First-principles data

InGaZnO$_{4}$ quenched into the amorphous state at 3 K ps⁻¹, O atom (neighbours Ga at 1.79 Å (which has 3 O), In at 2.14 Å (5 O), In at 2.25 Å (6 O); 1.99 Å from the defect) at an O vacancy (charge +2; the missing O was bonded to 1 In and 2 Ga; nearest metals Ga at 2.2 Å, In at 2.5 Å, Ga at 2.7 Å, Ga at 3.2 Å and In at 3.7 Å), broadening of 1 eV, energy axis shifted so the ZnO peak matches experiment by r²SCAN with a full core hole (remark: not checked against measurements; a learned potential made the glass; includes a lasting rearrangement of the glass) -> peak cross-section of the O K-edge absorption (1st of 3 peaks) 1.15 Mb, peak cross-section of the O K-edge absorption (2nd of 3 peaks) 0.97 Mb, peak cross-section of the O K-edge absorption (3rd of 3 peaks) 0.40 Mb